{"compound": "aqueous Sc(OH)2(H2O)-NHSc(OH)2(H2O) + HF2⁻ reaction (Sc–N cleavage, ScN cluster model)", "system": "1 M etchant, 3 more waters treated explicitly, bond from the metal to the incoming group forms first", "method": "LC-ωPBE-D3(BJ)/SMD//B3LYP-D4", "remark": "this method missed its lab check; includes the metal's uptake of water; the metal may hold too few waters; forms with a further bridge, which can be much lower, were left out", "Gibbs energy of the product complex relative to the separated reactants (25 °C) [kJ/mol]": -149.0}